{"formula": "gas-phase dissociation SeH(hmds)⁻ → Se(hmds)⁻ + H", "case": "hmds: bis(trimethylsilyl)amido", "xc": "ωB97M-V//ωB97X-D3(BJ)", "remark": "not checked against measurements", "D(0 K) [eV]": 1.65}
{"formula": "amorphous Ga-Zn oxide (Ga:Zn = 1:5)", "case": "Zn atom (bonded to 4 O at 1.96 to 2.03 Å), defect-free, quenched sample 5", "xc": "HSE06 on r2SCAN geometries", "remark": "such values missed their lab check; a learned potential made the glass", "⁶⁷Zn NQCC (C_Q) [MHz]": 16.9}
{"formula": "hexagonal La2O3", "sg": "P-3m1", "case": "Ge on La's site next to Y on La's site, charge -3, atom: Y with 7 O at 2.16 to 3.07 Å, part of the defect", "xc": "PBEsol ΔSCF on r2SCAN geometries", "remark": "such values missed their lab check, which had only other elements", "Y 3d core-level shift with respect to Y_La in the 0 charge state [eV]": -0.73}
{"formula": "rock salt titanium carbide", "sg": "Fm-3m", "case": "yttrium at the titanium position", "xc": "DFT (r2SCAN)", "remark": "not checked against measurements", "Ω_rel [Å³]": 10.8, "slope of the defect formation energy versus biaxial strain in the (001) plane (tensile positive) [meV/%]": -269, "∂E_form/∂ε for [100] uniaxial loading with free lateral relaxation, tensile strain positive [meV/%]": -108}
{"formula": "amorphous In-Zn mixed oxide with a molar In-to-Zn ratio of 2:1", "case": "Zn atom (bonded to 5 O; to 4 O without the defect; 1.53 Å from the defect) at an O vacancy (charge +2; the missing O was bonded to 2 In and 1 Zn; nearest metals Zn at 1.5 Å, In at 2.1 Å, Zn at 2.7 Å, In at 2.9 Å and Zn at 3.1 Å)", "xc": "HSE06 on r2SCAN geometries", "remark": "such values missed their lab check; a learned potential made the glass", "⁶⁷Zn NQCC (C_Q) [MHz]": 23.0}
{"formula": "N at the Σ7 (321)[-111] symmetric tilt grain boundary in bcc W", "case": "1.06 solute atoms per nm²", "xc": "RPBE", "remark": "the same calculation in r2SCAN missed its lab check", "segregation energy at the most favorable segregation site, referenced to the lowest-energy bulk W site (negative means segregation is favorable) [eV]": -2.14}
{"formula": "a Ge vacancy near the interface of HfO2 on Ge(001)", "case": "1.8 Å into the Ge from interface 1, the upper (001) face of Ge against HfO2, at a site bonded to 4 Ge", "xc": "HISS", "remark": "one site in one model; the defect moves or rebonds away from this site; includes a wider rearrangement of the stack; not converged with the cell's size; the same calculation in HSE06 missed its lab check", "U_eff = E(q+1) + E(q−1) − 2E(q) at q = +2 [eV]": 1.14, "U_eff = E(q+1) + E(q−1) − 2E(q) at q = +1 [eV]": 0.98}
{"formula": "reaction O2* → 2 O* on Ru(10-15) precovered with 2.2 tmm per nm²", "case": "1.35 nm² cell, tmm: trimethylenemethane", "xc": "r2SCAN+rVV10//rev-vdW-DF2", "remark": "the same calculation in rev-vdW-DF2 missed its lab check on clean surfaces' barriers; counts from the reactant's rearranged layer; the search may have missed a lower arrangement of the layer; any barrier to entering the layer is left out; no saddle was found on the path", "maximum energy along the proposed reaction path, relative to the gas-phase reactant [eV]": -2.95}
{"formula": "amorphous SiO2 with 1.4 free OH groups per nm²", "case": "one impact of a neutral 50 eV Ar atom, 75° from the surface normal, b = 1.09 Å from O (0.7 Å below top) and b = 0.87 Å from Si (1.7 Å below top), T_slab = 0 K", "xc": "RPBE on r2SCAN geometries", "remark": "not checked against measurements; one trajectory, not a mean; a learned potential made the glass", "energy of the relaxed post-impact slab and all outgoing species at rest, relative to the initial slab plus the isolated projectile [eV]": 2.33}
{"formula": "cubic BN (F-43m) with S/(S+N) = 3.12% (2.7×10²¹ cm⁻³)", "case": "periodic dopants in charge state q = 0, undoped lattice parameters from r2SCAN, w/o SOC", "xc": "DFT (r2SCAN)", "remark": "the same calculation in HSE06 missed its lab check", "EF − EV [eV]": 5.436, "optical effective mass of electrons m*_opt [m_0]": 0.462, "unscreened plasma frequency [eV]": 2.82}
{"formula": "gaseous Mo(vtms)(CO)5", "case": "name: pentacarbonyl(vinyltrimethylsilane)molybdenum", "xc": "ωB97M-V//ωB97X-D3(BJ)", "Mo 4d character of the orbital vacated on vertical ionization [%]": 66, "O 2p character of the orbital vacated on vertical ionization [%]": 17, "C 2p character of the orbital vacated on vertical ionization [%]": 13, "rms radius of the orbital vacated by ionization without geometry relaxation [angstrom]": 1.9}
{"formula": "single O atom inserted into amorphous Hf41Si11N48", "case": "single structural model, most stable position, neighboring hafnium atoms at 2.04, 2.04 and 2.22 Å, no zero-point correction", "xc": "PBEsol on rescaled r2SCAN geometries", "remark": "not checked against measurements; a learned potential made the glass", "solution energy per atom at the most stable site relative to triplet O2 gas [eV]": -5.51}